{"formula": "the aqueous equilibrium [Ge(C2O4)(OH)2(H2O)2] ⇌ [Ge(C2O4)(OH)3(H2O)]⁻ + H⁺", "case": "ligand, in any protonation state: oxalate", "xc": "PBE0-D3(BJ)/SMD//B3LYP-D4 with no outer waters and a literature proton hydration energy", "remark": "the same calculation in ωB97M-V/SMD missed its lab check; the method's mean absolute error on like measurements is 4.1 log units", "pKa at 25 °C": -2.0}
{"formula": "aqueous acid–base equilibrium [NbO(H3SiO4)(OH)2(H2O)2] ⇌ H⁺ + [NbO(H3SiO4)(OH)3(H2O)]⁻", "case": "ligand, in any protonation state: silicate", "xc": "ωB97M-V/C-PCM//B3LYP-D4 with no outer waters and a literature proton hydration energy", "remark": "the same calculation in ωB97M-V/SMD missed its lab check", "pKa at 25 °C": 5.8}
{"formula": "formation of neutral [CaCl(OH)(H2O)5] and H⁺ from the [CaCl(H2O)6]⁺ cation in water", "xc": "LC-ωPBE-D3(BJ)/SMD//B3LYP-D4 with no outer waters and a literature proton hydration energy", "remark": "the same calculation in ωB97M-V/SMD missed its lab check; the method's mean absolute error on like measurements is 4.1 log units", "pKa at 25 °C": 16.8}
{"formula": "aqueous H⁺ dissociation ([La(OH)3(H2O)5] = [La(OH)4(H2O)2]⁻ + 2 H2O + H⁺)", "xc": "r2SCAN-D4/SMD//B3LYP-D4 with 12 explicit outer waters", "remark": "the same calculation in ωB97M-V/SMD missed its lab check; the method's mean absolute error on like measurements is 2.6 log units", "pKa at 25 °C": 12.3}